DFT results

crystal & case & method & remark & result \\
\hline
m-HfO$_{2}$ (001) slab in vacuum (P21/c, 6 cation layers) & with 1 NH3 taken up on each face per 26 Å² cell & HSE06 on r2SCAN+rVV10 geometries & not checked against measurements; sensitive to the arrangement of H; the k-mesh can miss a band edge & ionisation energy on the higher-vacuum-level side 6.76 eV; surface ionization potential on the side where the vacuum level lies lower 6.57 eV; electron affinity of the surface with the higher vacuum level 1.49 eV; electron affinity of the surface with the lower vacuum level 1.30 eV; calculated E$_{g}$ (counting any surface states) 5.27 eV \\
slab model of the orthorhombic Pca21 Hf$_{0.5}$Zr$_{0.5}$O$_{2}$ (011) surface (free-standing, 8 cation layers) & polar axis c, Hf and Zr in alternate planes, with 3 H2O taken up on each face per 37 Å² cell & r2SCAN+rVV10 & not checked against measurements; sensitive to the arrangement of H; the k-mesh can miss a band edge & ionization energy at the positive polar face 4.68 eV; ionization energy (IE) at the face with negative polarization charge 6.98 eV; P+ surface electron affinity 1.66 eV; electron affinity E$_{vac}$ − E$_{C}$ on the side with negative bound polarization charge 3.96 eV; calculated E$_{g}$ (counting any surface states) 3.02 eV \\